Calculations on ordered Ga$_{0.5}$Al$_{0.5}$N in P4/nmm, No. 129 ((001)-plane biaxial strain: -0.8%) with r2SCAN yield a strain perpendicular to the (001) plane of 0.702 %.